Crystal; Space group; Case; Functional; Remark; Result
A15 Ti3Ir; -; (111) slab; DFT (r2SCAN); on (111), O next to Ti, H to Ir and Ti; "barrier to splitting adsorbed H2O in r2SCAN 0.15 eV; energy of H2O's fragments side by side in r2SCAN -3.15 eV; transition-state energy for splitting H2O in r2SCAN -0.903 eV"
Hf2Zr2N3; C2/m; (001) slab; DFT (r2SCAN); on (001), next to Hf; "barrier to splitting adsorbed H2O in r2SCAN 0.06 eV; transition-state energy for splitting H2O in r2SCAN -1.027 eV"
In3SeS3; I-43m; (100) slab; DFT (r2SCAN); on (100), O next to In, H to Se; "barrier to splitting adsorbed H2O in r2SCAN 0.84 eV; barrier to splitting gaseous H2O in r2SCAN 0.35 eV; energy of H2O's fragments side by side in r2SCAN 0.10 eV; transition-state energy for splitting H2O in r2SCAN 0.345 eV"
HfZr5Si4; P4/m; (001) surface; DFT (r2SCAN); on the Zr side of (001), nearest to Zr; "barrier to splitting adsorbed H2O in r2SCAN 0.01 eV; transition-state energy for splitting H2O in r2SCAN -0.91 eV"
Zr4N3; C2/m; (31-1) surface; DFT (r2SCAN); on (31−1), nearest to Zr; "barrier to splitting adsorbed H2O in r2SCAN 0.20 eV; transition-state energy for splitting H2O in r2SCAN -0.531 eV"
base-centered orthorhombic (BCO) titanium nickelide; -; (010) slab; DFT (r2SCAN); on (010), O next to Ti, H to Ni and Ti; "barrier to splitting adsorbed H2O in r2SCAN 0.29 eV; energy of H2O's fragments side by side in r2SCAN -2.75 eV; transition-state energy for splitting H2O in r2SCAN -0.706 eV"
Ti3InN; Pm-3m; (100) slab; DFT (r2SCAN); on the Ti2N side of (100), nearest to Ti; "barrier to splitting adsorbed H2O in r2SCAN 0.31 eV; transition-state energy for splitting H2O in r2SCAN -0.342 eV"
palladium diselenide (PdSe2); Pa-3; (100) slab; DFT (r2SCAN); on (100), O next to Pd, H to Se; "barrier to splitting adsorbed H2O in r2SCAN 1.81 eV; barrier to splitting gaseous H2O in r2SCAN 1.61 eV; energy of H2O's fragments side by side in r2SCAN 1.59 eV; transition-state energy for splitting H2O in r2SCAN 1.608 eV"
Hf3Sb; I-4; (110) slab; DFT (r2SCAN); on (110), next to Hf; "barrier to splitting adsorbed H2O in r2SCAN 0.09 eV; energy of H2O's fragments side by side in r2SCAN -3.68 eV; transition-state energy for splitting H2O in r2SCAN -0.873 eV"
LaNi4Pt; F-43m; (100) slab; DFT (r2SCAN); on (100), O next to La, H to La and Ni; "barrier to splitting adsorbed H2O in r2SCAN 0.22 eV; transition-state energy for splitting H2O in r2SCAN -0.766 eV"
Hf2Ni3Si; P63/mmc; (11-20) surface; DFT (r2SCAN); on (11−20), O next to Hf, H to Hf and Ni; "barrier to splitting adsorbed H2O in r2SCAN 0.23 eV; transition-state energy for splitting H2O in r2SCAN -0.668 eV"
Zr4Zn2O; Fd-3m; (111) slab; DFT (r2SCAN); on the Zr side of (111), next to Zr; "barrier to splitting adsorbed H2O in r2SCAN 0.10 eV; transition-state energy for splitting H2O in r2SCAN -0.76 eV; energy of H2O's fragments side by side in r2SCAN -3.97 eV"
Sn5S6; C2/m; (110) slab; DFT (r2SCAN); on (110), O next to Sn, H to S; "barrier to splitting adsorbed H2O in r2SCAN 0.77 eV; barrier to splitting gaseous H2O in r2SCAN 0.43 eV; energy of H2O's fragments side by side in r2SCAN 0.12 eV; transition-state energy for splitting H2O in r2SCAN 0.425 eV"
TiWNi6; Pmm2; (001) slab; DFT (r2SCAN); on the first side of (001), next to Ni and Ti; "barrier to splitting adsorbed H2O in r2SCAN 0.42 eV; transition-state energy for splitting H2O in r2SCAN -0.141 eV"
orthorhombic NiGe; Pnma; (011) surface; DFT (r2SCAN); on (011), O next to Ge, H to Ni; "barrier to splitting adsorbed H2O in r2SCAN 0.83 eV; barrier to splitting gaseous H2O in r2SCAN 0.58 eV; energy of H2O's fragments side by side in r2SCAN -0.45 eV; transition-state energy for splitting H2O in r2SCAN 0.585 eV"
ErCu4Au; F-43m; (100) slab; DFT (r2SCAN); on the Er side of (100), O next to Er, H to Cu and Er; "barrier to splitting adsorbed H2O in r2SCAN 0.27 eV; transition-state energy for splitting H2O in r2SCAN -0.742 eV; energy of H2O's fragments side by side in r2SCAN -2.30 eV"
Cr4Re; I4/m; (310) slab; DFT (r2SCAN); on (310), next to Cr; "barrier to splitting adsorbed H2O in r2SCAN 0.32 eV; energy of H2O's fragments side by side in r2SCAN -2.69 eV; transition-state energy for splitting H2O in r2SCAN -0.437 eV"
ScGa2; Cmmm; (010) slab; DFT (r2SCAN); on (010), O next to Sc, H to Ga and Sc; "barrier to splitting adsorbed H2O in r2SCAN 0.74 eV; energy of H2O's fragments side by side in r2SCAN -1.13 eV; transition-state energy for splitting H2O in r2SCAN -0.125 eV"
Hf2Ni2Pd; P4/mbm; (001) slab; DFT (r2SCAN); on the Hf side of (001), nearest to Hf; barrier to splitting adsorbed H2O in r2SCAN 0.22 eV
LuGa2; Cmmm; (010) slab; DFT (r2SCAN); on (010), O next to Lu, H to Ga and Lu; "barrier to splitting adsorbed H2O in r2SCAN 0.67 eV; energy of H2O's fragments side by side in r2SCAN -1.36 eV; transition-state energy for splitting H2O in r2SCAN -0.25 eV"
WCoB; Pnma; (112) slab; DFT (r2SCAN); on (112), O next to W, H to Co and W; "barrier to splitting adsorbed H2O in r2SCAN 0.57 eV; transition-state energy for splitting H2O in r2SCAN -0.421 eV"
Hf2Ge; I4/mcm; (112) slab; DFT (r2SCAN); on (112), next to Hf; "barrier to splitting adsorbed H2O in r2SCAN 0.24 eV; energy of H2O's fragments side by side in r2SCAN -3.49 eV; transition-state energy for splitting H2O in r2SCAN -0.993 eV"
Sr3Ni2Ga3; C2/m; (001) slab; DFT (r2SCAN); on the Sr side of (001), O next to Sr, H to Ni and Sr; "barrier to splitting adsorbed H2O in r2SCAN 0.01 eV; transition-state energy for splitting H2O in r2SCAN -0.976 eV"
B20 RhSn; -; (100) slab; DFT (r2SCAN); on (100), nearest to Rh and Sn; "barrier to splitting adsorbed H2O in r2SCAN 0.92 eV; barrier to splitting gaseous H2O in r2SCAN 0.58 eV; energy of H2O's fragments side by side in r2SCAN 0.09 eV; transition-state energy for splitting H2O in r2SCAN 0.585 eV"
orthorhombic dinickel silicide; -; (210) slab; DFT (r2SCAN); on (210), O next to Si, H to Ni; "barrier to splitting adsorbed H2O in r2SCAN 0.72 eV; barrier to splitting gaseous H2O in r2SCAN 0.29 eV; energy of H2O's fragments side by side in r2SCAN -1.31 eV; transition-state energy for splitting H2O in r2SCAN 0.286 eV"
C15 HfW2; Fd-3m; (311) slab; DFT (r2SCAN); on (311), O next to Hf, H to Hf and W; "barrier to splitting adsorbed H2O in r2SCAN 0.25 eV; transition-state energy for splitting H2O in r2SCAN -0.87 eV; energy of H2O's fragments side by side in r2SCAN -2.67 eV"
GdAu; Cmcm; (010) slab; DFT (r2SCAN); on (010), O next to Gd, H to Au and Gd; "barrier to splitting adsorbed H2O in r2SCAN 0.14 eV; transition-state energy for splitting H2O in r2SCAN -0.773 eV"
Cu3Au2; P4/m; (121) surface; DFT (r2SCAN); on (121), O next to Cu, H to Au and Cu; "barrier to splitting adsorbed H2O in r2SCAN 0.98 eV; barrier to splitting gaseous H2O in r2SCAN 0.58 eV; energy of H2O's fragments side by side in r2SCAN -0.10 eV; transition-state energy for splitting H2O in r2SCAN 0.576 eV"
Sc7As2Te2; Imm2; (010) slab; DFT (r2SCAN); on the Sc side of (010), next to Sc; "barrier to splitting adsorbed H2O in r2SCAN 0.26 eV; energy of H2O's fragments side by side in r2SCAN -4.18 eV"
Ti4Fe; I4/m; (110) surface; DFT (r2SCAN); on (110), next to Ti; "barrier to splitting adsorbed H2O in r2SCAN 0.17 eV; energy of H2O's fragments side by side in r2SCAN -2.84 eV; transition-state energy for splitting H2O in r2SCAN -0.749 eV"
Zr3TaC2N2; R-3m; (01-18) slab; DFT (r2SCAN); on (01−18), O next to Zr, H to C and Zr; "barrier to splitting adsorbed H2O in r2SCAN 0.28 eV; transition-state energy for splitting H2O in r2SCAN -0.491 eV"
PdZnIn; Cmcm; (130) surface; DFT (r2SCAN); on (130), O next to In, H to Pd; "barrier to splitting adsorbed H2O in r2SCAN 0.89 eV; barrier to splitting gaseous H2O in r2SCAN 0.61 eV; transition-state energy for splitting H2O in r2SCAN 0.613 eV"